## tetragonal Ga₃B₄P₇ (No. 119), at a pressure of 1.5 GPa
r2SCAN meta-GGA results
volume: 14.9 Å³ per atom